Computed values

Cs$_{2}$AuSbCl$_{6}$ [P4/mmm, tetragonal] was studied in PET-OMAD-S (machine-learned potential), where its V/N equals 30.3 Å³/atom. Within GGA-PBEsol, anti-NiAs-type niobium nitride (under uniaxial strain of +2% in the [0001] direction) (remark: without LO-TO splitting) is found to have a highest optical phonon frequency at Γ of 641 cm-1. sodium gold copper phosphide (Na$_{4}$AuCuP$_{2}$) [C2/m, monoclinic] (+1.5% equibiaxial strain in (100)) was studied in GGA-PBE, where its lattice parameter a equals 6.871 Å, its lattice parameter b equals 8.862 Å, its cell length c equals 5.589 Å, its density ρ equals 4.045 g/cm³, its avg. NN distance r$_{NN}$ equals 2.642 Å and its shortest P–neighbor distance in the first coordination shell equals 2.248 Å. Within GGA-PBEsol, YMn3Nb3Ge6 [P6mm] (-0.8% biaxial strain in the (0001) plane) is found to have a magnetic moment per atom of 0.45 Bohr magnetons per atom.